crystal & system & functional & result \\
\hline
[MoF(OH)(H2O)4]+ in water & oct., spin mult. 4 & B3LYP-D4/C-PCM with no outer waters & Mo–F bond length 1.997 Å; r(Mo-OH) 2.013 Å; shortest Mo–OH2 bond length 2.175 Å; longest Mo–O(H2O) bond 2.234 Å \\
aqueous [MoF(H2O)5]²⁺ ion & oct., spin mult. 4 & B3LYP-D4/C-PCM with no outer waters & Mo–F bond length 1.970 Å; shortest Mo–OH2 bond length 2.151 Å; longest Mo–O(H2O) bond 2.182 Å \\
aqueous [MoO3F(OH)]²⁻ ion & distorted trigonal bipyramidal, singlet & B3LYP-D4/C-PCM with no outer waters & Mo–F bond length 2.148 Å; Mo–O_oxo distance 1.752 Å; r(Mo-OH) 2.001 Å \\